[r2SCAN] Ta₂CrC₃ in P-3m1, copper-for-chromium substitution, sublattice concentration 1/8: unit-cell parameter a = 3.135 Å, unit-cell edge length c = 14.85 Å, average nearest-neighbor distance at the 6-coordinate dopant site = 2.202 Å, change in average atomic volume = 0.172 %
[r2SCAN] Sn₃Ge₂Si₂ in P1, aluminum-for-silicon substitution (next to 3 Ge and 1 Si), sublattice concentration 1/8: unit-cell parameter a = 4.197 Å, unit-cell edge length b = 9.534 Å, unit-cell edge length c = 10.41 Å, average nearest-neighbor distance at the 4-coordinate dopant site = 2.499 Å, change in average atomic volume = 0.431 %